Crystal & Space group & Functional & Tc within anisotropic Migdal-Eliashberg theory at the r2SCAN level [K] & experimental value \\
\hline
LaIrSi2 & Cmcm & anisotropic Eliashberg theory in r2SCAN & 3.3 & superconducting temperature = 2.03 K (oC16 (CeNiSi2 type)) \\
Ti5Ge3 & P63/mcm & anisotropic Eliashberg theory in r2SCAN & 0.0 & - \\
ScTiN2 & R-3m & anisotropic Eliashberg theory in r2SCAN & 2.1 & - \\
LaPdSn3 & I4mm & anisotropic Eliashberg theory in r2SCAN & 0.0 & - \\
LiPdH & I41md & anisotropic Eliashberg theory in r2SCAN & 3.0 & - \\
Pt4PbSb3 & Imm2 & anisotropic Eliashberg theory in r2SCAN & 1.5 & - \\